With revTPSS, we obtain for a (100)-oriented YSc₂InN₄ surface (No. 119) (6.9 Å film) an ionisation energy of 3.64 eV. When TlI (Cmcm) is measured, the ionisation energy is 5.6 eV (p-type). With revPBE, we obtain for a (001)-oriented TlI surface (No. 225) (10.7 Å film) an ionisation energy of 5.42 eV. Calculations on a sheet of ZrSnS4 (P2/m) (2 layers) with rev-vdW-DF2 yield an ionisation energy of 6.73 eV. Calculations on the (11-20) surface of Ga2NAs (R3m) (5.4 Å film) with DFT-PBE yield an ionisation energy of 4.90 eV. Calculations on a (110)-oriented PbSnTe₂ surface (No. 123) (9.5 Å film) with DFT-PBEsol yield an ionisation energy of 4.09 eV. With HSEsol, we obtain for a sheet of 1T-SnSe2 (P-3m1) (3 layers) an ionisation energy of 6.48 eV. With DFT (r2SCAN), we obtain for a (010)-oriented B₂NAs surface (No. 12) (6.6 Å film) an ionisation energy of 5.11 eV. Calculations on a (112̄0)-oriented TiSi₃C₄ surface (No. 156) (7.8 Å film) with hybrid DFT (HSE06) yield an ionisation energy of 5.13 eV. With DFT-PBE, we obtain for the (100) surface of Ba5P4 (Pnma) (8.3 Å film) an ionisation energy of 2.12 eV. With hybrid DFT (HSE06), we obtain for the (11-20) surface of Al2PAs (R3m) (6.0 Å film) an ionisation energy of 5.90 eV. With HSE06@PBE, we obtain for the (100) surface of BSbO4 (I-4) (4.8 Å film) an ionisation energy of 7.50 eV. With DFT-PBE, we obtain for a two-dimensional (2D) nanosheet of SrCa₃Cd₄Br₁₆ an ionisation energy of 7.43 eV. Calculations on a (010)-oriented GeSi₃ surface (No. 11) (3.9 Å film, hydrogen-capped) with RPBE yield an ionisation energy of 5.53 eV. With DFT (LDA), we obtain for a (010)-oriented Pb₃Sn₂Se₂Te₃ surface (No. 44) (9.4 Å film) an ionisation energy of 4.38 eV. With DFT (r2SCAN), we obtain for a (100)-oriented SnSi₂Ge₃ surface (No. 31) (8.1 Å film, hydrogen-capped) an ionisation energy of 4.71 eV. Calculations on a (111)-oriented vacancy-ordered double perovskite Cs₂MoCl₆ surface (12.2 Å film) with DFT (r2SCAN) yield an ionisation energy of 5.49 eV. With SCAN, we obtain for a (110)-oriented Ta₂O₅ surface (No. 65) (11.0 Å film) an ionisation energy of 6.81 eV. Calculations on a (112̄0)-oriented Al₂NP surface (No. 156) (7.0 Å film) with DFT (LDA) yield an ionisation energy of 5.40 eV. With HSE06@PBE, we obtain for the (110) surface of NaSi2N3 (Cmc21) (4.8 Å film) an ionisation energy of 5.09 eV. Calculations on a two-dimensional (2D) nanosheet of MoSeTe (No. 164) (1 layer) with r2SCAN+D3(BJ) (remark: doubtful) yield an ionisation energy of 4.93 eV. In experiments on BaS (cubic, Fm-3m), the ionisation energy is 4.9 eV (298 K, photoelectric threshold). With DFT-PBEsol, we obtain for a (110)-oriented rock-salt BaS surface (No. 225) (9.1 Å film) an ionisation energy of 3.92 eV. With DFT-PBE, we obtain for a (001)-oriented monoclinic ZrO₂ surface (10.4 Å film) an ionisation energy of 7.01 eV. Calculations on a (001) film of ZnWO4 (about 7 Å thick) with DFT-PBE yield an ionisation energy of 7.59 eV. With DFT (r2SCAN), we obtain for a (001)-oriented HfMoN₂O₂ surface (No. 12) (13.0 Å film) an ionisation energy of 7.30 eV. Calculations on a (001)-oriented scheelite-type BaWO₄ surface (9.7 Å film) with DFT-PBE yield an ionisation energy of 6.96 eV. Calculations on a (010)-oriented InAl₃AsBi₃ surface (No. 8) (4.4 Å film) with r2SCAN+rVV10 yield an ionisation energy of 4.97 eV. Calculations on a two-dimensional (2D) nanosheet of BiSbTe₃ (No. 160) (1 layer) with PBE+D3(BJ) yield an ionisation energy of 5.09 eV. With DFT-PBEsol, we obtain for a (112̄0)-oriented Al₄P₃As surface (No. 160) (3.9 Å film) an ionisation energy of 5.94 eV. With DFT (LDA), we obtain for a two-dimensional (2D) nanosheet of TiS₃ (No. 11) (2 layers) an ionisation energy of 5.53 eV. Calculations on the (100) surface of β-GaAlO3 (C2/m) (6.0 Å film) with DFT (LDA) yield an ionisation energy of 7.53 eV. With PBE+D3, we obtain for a (112̄0)-oriented InGa₂SbAs₂ surface (No. 156) (10.7 Å film) an ionisation energy of 4.79 eV. In the lab, SrF2 (Fm-3m) shows an ionisation energy of 10.96 eV (printed as work function, counted from valence band top). With rev-vdW-DF2, we obtain for a (111)-oriented cubic SrF₂ surface (No. 225) (10.1 Å film) an ionisation energy of 7.85 eV.